tetragonal MoNi$_{4}$Pd$_{2}$Zn [P$\bar{4}$m2, #115] / DFT-HSE06 / calculated band gap 0.00 eV
WCu3Al2 [P63/mmc] / AM05 / density of states within about 0.4 eV of the Fermi level 0.454 states/eV per atom
RuCoCu2Al6 [P3m1] / AM05 / volume 14.4 Å³ per atom
tetragonal AsAu$_{2}$GaSe$_{4}$ [I$\bar{4}$, #82] / DFT-PBEsol (remark: doubtful: the gap is so narrow that the bands may be inverted) / electron effective mass 0.22 electron masses